HSE06 gives a (100)-oriented surface of BeGeN2 in Pna2_1, No. 33 (7.7 Å film) a conduction band minimum below the vacuum level of 3.5 eV.